Computed values

cubic ScAl3 (110) on top of orthorhombic Ca2SiO4 (100) | r2SCAN+rVV10 | shortest film–substrate distance 1.94 Å | interface dipole 2.40 eV
cubic ScAl3 (110) on cubic CoCr2O4 (110), fit 2 | r2SCAN+rVV10 with HSE06 band edges (remark: this method failed a lab check: a barrier's change between two metals on one substrate) | barrier height ΦBn 1.54 eV | barrier height ΦBp 2.31 eV
Ta5Ga2Si (I4/mcm), partner: MgO(001) | r2SCAN+rVV10 | W_adh with MgO(001) (DFT, r²SCAN+rVV10) 1.11 J/m2
L12 hafnium trialuminide (Pm-3m), (111) surface plane | DFT (r2SCAN) | WF 4.40 eV
monoclinic CuAl (10-1) on rhombohedral RbLuS2 (10-11) | r2SCAN+rVV10 with HSE06 band edges (remark: this method failed a lab check: a barrier's change between two metals on one substrate) | barrier height ΦBn 0.725 eV | barrier height ΦBp 2.51 eV
Pm-3m Fe4N(110) on F-43m CdTe(110) | r2SCAN+rVV10 with HSE06 band edges (remark: this method failed a lab check: a barrier's change between two metals on one substrate) | barrier height ΦBn 0.163 eV | barrier height ΦBp 1.13 eV
cubic LaPd3 (111) on top of rhombohedral B6P (0001) | r2SCAN+rVV10 | shortest film–substrate distance 2.33 Å | interface dipole -0.941 eV
GeBi2Te4/HfS2 bilayer | HSE06 with r2SCAN's spin-orbit shift | theoretical energy gap of HfS2 2.01 eV
trigonal NiTe2 (0001) on top of monoclinic YTaO4 (010) | r2SCAN+rVV10 | shortest film–substrate distance 3.05 Å | interface dipole -0.316 eV
SiC (110) [F-43m] grown on cubic SrS (100), fit 2 | r2SCAN+rVV10 with HSE06 band edges | VBO (SiC − SrS) 0.527 eV | CBO (SiC − SrS) -0.665 eV
Im-3m W(110) on F-43m CuI(100) | r2SCAN+rVV10 | shortest film–substrate distance 2.55 Å | interface dipole -0.0959 eV
rhombohedral B6P (01-12) on top of hexagonal MoTe2 (0001), fit 2 | r2SCAN+rVV10 | interfacial work of separation 0.500 J/m2 | shortest film–substrate distance 2.42 Å | interface dipole 0.114 eV
rhombohedral LiRhO2 (10-14) on top of half-Heusler NbFeSb (110), fit 2 | r2SCAN+rVV10 | interfacial work of separation 2.81 J/m2 | shortest film–substrate distance 1.99 Å | interface dipole -0.0550 eV
hexagonal GaN (11-20) on top of monoclinic InGa3N4 (010) [wurtzite (11-20)] | r2SCAN+rVV10 | interfacial work of separation 3.92 J/m2 | shortest film–substrate distance 1.93 Å | interface dipole 0.214 eV
orthorhombic RuAs2 (010) on top of cubic HfO2 (111) | r2SCAN+rVV10 | interfacial work of separation 0.801 J/m2 | shortest film–substrate distance 2.23 Å | interface dipole -0.150 eV
hexagonal YSi2 (11-20) on top of orthorhombic Ag3PS4 (100) | r2SCAN+rVV10 (remark: this method failed a lab check: work of separation) | interfacial work of separation 1.12 J/m2
L12 NbRh3 (110) on top of hexagonal BN (0001) | r2SCAN+rVV10 (remark: this method failed a lab check: work of separation) | interfacial work of separation 0.813 J/m2
cubic ZrN (100) on cubic GaN (100) | r2SCAN+rVV10 with HSE06 band edges (remark: this method failed a lab check: a barrier's change between two metals on one substrate) | barrier height ΦBn 1.05 eV | barrier height ΦBp 1.95 eV
cubic RuAl (100) on cubic GaP (110) | r2SCAN+rVV10 with HSE06 band edges (remark: this method failed a lab check: a barrier's change between two metals on one substrate) | barrier height ΦBn 1.75 eV | barrier height ΦBp 0.460 eV
Cd0.9375Mg0.0625Se0.5625Te0.4375/Hg0.5Cd0.5Se0.625Te0.375 on CdS0.4375Te0.5625(001) | HSE06 + spin-orbit coupling | CBO (Hg0.5Cd0.5Se0.625Te0.375 − Cd0.9375Mg0.0625Se0.5625Te0.4375) -0.673 eV | VBO (Cd0.9375Mg0.0625Se0.5625Te0.4375 − Hg0.5Cd0.5Se0.625Te0.375) -0.217 eV | theoretical energy gap of Cd0.9375Mg0.0625Se0.5625Te0.4375 1.25 eV | theoretical energy gap of Hg0.5Cd0.5Se0.625Te0.375 0.360 eV
cubic CaO (100) on top of orthorhombic InI (010) | r2SCAN+rVV10 | interfacial work of separation 0.386 J/m2 | shortest film–substrate distance 3.07 Å | interface dipole -0.708 eV
orthorhombic CdP2 (100) grown on orthorhombic Bi2SiO5 (100) | r2SCAN+rVV10 with HSE06 band edges | VBO (CdP2 − Bi2SiO5) 1.81 eV | CBO (CdP2 − Bi2SiO5) 0.193 eV
rhombohedral Ga2O3 (01-12) on top of rhombohedral ZnPtF6 (01-12) | r2SCAN+rVV10 | interfacial work of separation 1.01 J/m2 | shortest film–substrate distance 1.88 Å | interface dipole -2.29 eV
AuAl2 (111)/single-layer ZrNCl junction | r2SCAN+rVV10 | work per unit area to rigidly separate the interface 0.351 J/m2 | out-of-plane spacing between the 2D layer and the electrode 2.88 Å | WF of the contact 4.35 eV | sheet-induced vacuum level shift 0.353 eV